Simulation summary

AgAuCaSr (F-43m) by r²SCAN -> atomic volume 26.3 Å^3/atom
Al2NP (Pmc21) by DD-RSH-CAM -> computed band gap E_g 1.44 eV
CoNi2Cu (P4/mmm) by HSE -> average DOS within approximately ±0.4 eV of the Fermi level 0.391 states/eV per atom, spin polarization near the Fermi level -46.25 %, max. atomic spin moment m_s 2.269 μB
Pb3Ge4 (R-3m), on the lattice of Sn3Ge4 by HSE -> computed band gap E_g 0.00 eV